| Compound | Symmetry | Case | Method | Remark | Elastic Debye temperature θ_D [K] |
|---|---|---|---|---|---|
| NaLiNb2Se4 | No. 164 | - | DFT-r2SCAN | - | 354.8 |
| ScPdGa | No. 187 | - | SevenNet-l3i5 (machine-learned potential) | - | 218.1 |
| Ni3In2Bi | No. 191 | P6/mmm ordering, 33% unlike pairs | MACE-MPA-0 (machine-learned potential) | - | 242.0 |
| HfPd | No. 129 | - | DFT-HSE06 | - | 275.0 |
| TaV2Cr4Mo | No. 47 | - | DFT-r2SCAN | - | 411.3 |
| CrTa4NbB6 | P2/m | on the lattice of CrTa4NbC6 | DFT-r2SCAN | - | 604.1 |
| Mn5Pt4Au | No. 123 | - | DFT-r2SCAN | not the ground state | 306.2 |
| Sr2HgPAs | No. 36 | - | DFT-r2SCAN | - | 239.6 |